{"compound": "Fe6PdPt", "space_group": "P4/mmm, tetragonal", "system": "Ru on the Fe site (Ru_Fe) (next to 8 Fe and 4 Pt), Ru doping level: 16.7%", "method": "GGA-PBEsol", "a-axis lattice constant [Å]": 3.717, "lattice constant c [Å]": 7.187, "average bond length at the dopant site (12 nearest neighbors) [Å]": 2.602, "relative change in mean atomic volume [%]": 0.302}